compound  system  method  remark  minimum formation energy among the sites for charge +2 [eV]
oxygen vacancy, low-density amorphous InGaZnO4, 5.53 g/cc  structure 6, 168 atoms per cell, E_F = E_C, μ = ½E(O2)  HISS  a learned potential made the glass; not checked against measurements; corrected for the glass's own relaxation  3.33